DFT results

Q: What does the study of adsorption in BEEF-vdW (on RPBE's structures) give for a (100)-oriented surface of Ni4Ta2O9 (Pbcn) (slab: large)?
A: The spread of the adsorption energy of H over BEEF-vdW's ensemble is 0.20 eV, the spread of the adsorption energy of O over BEEF-vdW's ensemble is 0.44 eV and the spread of the adsorption energy of H less that of O over BEEF-vdW's ensemble is 0.57 eV.

Task: estimate the the study of adsorption in BEEF-vdW (on RPBE's structures) result for the (11-20) surface of Fe4CoAl2 (R-3m) (slab: large).
Answer: spread of the adsorption energy of H over BEEF-vdW's ensemble 0.06 eV, spread of the adsorption energy of N over BEEF-vdW's ensemble 0.35 eV and spread of the adsorption energy of H less that of N over BEEF-vdW's ensemble 0.31 eV

Task: estimate the the study of adsorption in BEEF-vdW (on RPBE's structures) result for a (110)-oriented surface of Ta3Ga2 (P4_132) (slab: large).
Answer: spread of the adsorption energy of H over BEEF-vdW's ensemble 0.13 eV

Q: What does the study of adsorption in BEEF-vdW (on RPBE's structures) give for a (31-2)-oriented surface of Sc2Hf3N5 (C2/m) (slab: large)?
A: The spread of the adsorption energy of H over BEEF-vdW's ensemble is 0.22 eV.

Task: estimate the the study of adsorption in BEEF-vdW (on RPBE's structures) result for a (0001)-oriented surface of CsPd2Te3 (P-3m1).
Answer: spread of the adsorption energy of H over BEEF-vdW's ensemble 0.11 eV, spread of the adsorption energy of S over BEEF-vdW's ensemble 0.10 eV and spread of the adsorption energy of H less that of S over BEEF-vdW's ensemble 0.14 eV

Task: estimate the the study of adsorption in BEEF-vdW (on RPBE's structures) result for a (001)-oriented surface of VMo4Si3 (I4/mcm).
Answer: spread of the adsorption energy of H over BEEF-vdW's ensemble 0.06 eV, spread of the adsorption energy of Cl over BEEF-vdW's ensemble 0.13 eV and spread of the adsorption energy of H less that of Cl over BEEF-vdW's ensemble 0.12 eV

Q: What does the study of adsorption in BEEF-vdW (on RPBE's structures) give for a (001)-oriented surface of Mg2Zr2Ag (I4/mmm)?
A: The spread of the adsorption energy of H over BEEF-vdW's ensemble is 0.14 eV.

Q: What does the study of adsorption in BEEF-vdW (on RPBE's structures) give for the (100) surface of Co3S4 (Fd-3m)?
A: The spread of the adsorption energy of H over BEEF-vdW's ensemble is 0.07 eV, the spread of the adsorption energy of S over BEEF-vdW's ensemble is 0.13 eV and the spread of the adsorption energy of H less that of S over BEEF-vdW's ensemble is 0.11 eV.

Q: What does the study of adsorption in BEEF-vdW (on RPBE's structures) give for a (110)-oriented surface of Cu3AsSe4 (P-43m)?
A: The spread of the adsorption energy of H over BEEF-vdW's ensemble is 0.10 eV, the spread of the adsorption energy of CO over BEEF-vdW's ensemble is 0.14 eV and the spread of the adsorption energy of H less that of CO over BEEF-vdW's ensemble is 0.16 eV.

Task: estimate the the study of adsorption in BEEF-vdW (on RPBE's structures) result for a (001)-oriented surface of La2Mn2Si2C (C2/m).
Answer: spread of the adsorption energy of H over BEEF-vdW's ensemble 0.11 eV, spread of the adsorption energy of N over BEEF-vdW's ensemble 0.55 eV and spread of the adsorption energy of H less that of N over BEEF-vdW's ensemble 0.48 eV

Task: estimate the the study of adsorption in BEEF-vdW (on RPBE's structures) result for a (001)-oriented surface of TaPd12In3 (P4/mmm).
Answer: spread of the adsorption energy of H over BEEF-vdW's ensemble 0.13 eV, spread of the adsorption energy of O over BEEF-vdW's ensemble 0.22 eV and spread of the adsorption energy of H less that of O over BEEF-vdW's ensemble 0.30 eV

Q: What does the study of adsorption in BEEF-vdW (on RPBE's structures) give for the (100) surface of Zr5Ge2As2 (Cmce)?
A: The spread of the adsorption energy of H over BEEF-vdW's ensemble is 0.13 eV.

Task: estimate the the study of adsorption in BEEF-vdW (on RPBE's structures) result for a (100)-oriented surface of B20 MnSi (P2_13).
Answer: spread of the adsorption energy of H over BEEF-vdW's ensemble 0.07 eV, spread of the adsorption energy of CH3 over BEEF-vdW's ensemble 0.12 eV and spread of the adsorption energy of H less that of CH3 over BEEF-vdW's ensemble 0.05 eV

Task: estimate the the study of adsorption in BEEF-vdW (on RPBE's structures) result for a (001)-oriented surface of GdCd2Sn (P4/mmm).
Answer: spread of the adsorption energy of H over BEEF-vdW's ensemble 0.08 eV

Q: What does the study of adsorption in BEEF-vdW (on RPBE's structures) give for the (001) surface of Mn4Fe3Al (Immm)?
A: The spread of the adsorption energy of H over BEEF-vdW's ensemble is 0.07 eV, the spread of the adsorption energy of S over BEEF-vdW's ensemble is 0.16 eV and the spread of the adsorption energy of H less that of S over BEEF-vdW's ensemble is 0.15 eV.

Q: What does the study of adsorption in BEEF-vdW (on RPBE's structures) give for the (101) surface of SrMgPt (Pnma)?
A: The spread of the adsorption energy of H over BEEF-vdW's ensemble is 0.07 eV, the spread of the adsorption energy of CO over BEEF-vdW's ensemble is 0.18 eV and the spread of the adsorption energy of H less that of CO over BEEF-vdW's ensemble is 0.14 eV.

Q: What does the study of adsorption in BEEF-vdW (on RPBE's structures) give for a (101)-oriented surface of W2Si (Fddd)?
A: The spread of the adsorption energy of H over BEEF-vdW's ensemble is 0.07 eV.

Task: estimate the the study of adsorption in BEEF-vdW (on RPBE's structures) result for the (100) surface of Cu2SiSe3 (Imm2).
Answer: spread of the adsorption energy of H over BEEF-vdW's ensemble 0.23 eV

Q: What does the study of adsorption in BEEF-vdW (on RPBE's structures) give for a (113)-oriented surface of Fe5Ni7 (P4/mmm) (slab: large)?
A: The spread of the adsorption energy of H over BEEF-vdW's ensemble is 0.07 eV, the spread of the adsorption energy of S over BEEF-vdW's ensemble is 0.14 eV and the spread of the adsorption energy of H less that of S over BEEF-vdW's ensemble is 0.13 eV.